First-principles data

Compound & Symmetry & Method & Result \\
\hline
Sr2NiUO6 & P21/c & r²SCAN+U & 11 component of the elastic stiffness tensor in Voigt notation 205 GPa; 12 component of the elastic stiffness tensor in Voigt notation 98.7 GPa; 13 component of the elastic stiffness tensor in Voigt notation 102 GPa; 22 component of the elastic stiffness tensor in Voigt notation 187 GPa; 23 component of the elastic stiffness tensor in Voigt notation 90.7 GPa; 33 component of the elastic stiffness tensor in Voigt notation 200 GPa \\
Fe2P2O7 & No. 12 & r²SCAN+U & mean Fe spin magnetic moment including the spin polarization it induces 4 μB \\
ordered TiPtIn0.5Al0.5 & No. 187 & r2SCAN & mean Bader charge on titanium atoms 1.31 e; mean Bader charge on platinum atoms -2.29 e; mean Bader charge on indium atoms 0.36 e; mean Bader charge on aluminum atoms 1.59 e \\
calcium actinium molybdenum oxide CaAcMo2O8 & No. 82 & r²SCAN+U & computed Eg 0.89 eV \\
NiPdTaTe3 & P21/m & r²SCAN+rVV10 & small-sphere absorption in water over the 400–700 nm range 12 μm²/μm³; small-sphere absorption in water over the 700–1350 nm range 5.5 μm²/μm³ \\
Tl2GeS3 & C2/m & r²SCAN+rVV10 & germanium electric field gradient (Vzz) -6.52 ×10²¹ V/m²; asymmetry parameter η of the Ge EFG tensor 0.64; Ge quadrupolar coupling magnitude 30.9 MHz; position of the highest-frequency peak in the germanium NQR spectrum 4.97 MHz \\
bismuth copper sulfide Bi5Cu4S10 & No. 12 & r2SCAN & average Bader volume of Bi 23.0 Å^3; average Bader volume of Cu 13.1 Å^3; average Bader volume of S 25.1 Å^3 \\
NiAs-type CrSe & - & r2SCAN & unscreened free-electron (Drude) plasma energy 2.74 eV; lowest principal unscreened plasma frequency 2.21 eV; position of the lowest plasmon resonance 2.05 eV; above-plasmon transparency window width 0.00 eV; negative of the ratio of the real to the imaginary part of the permittivity at 633 nm 0.05; solar absorptance αs (opaque) 54 % \\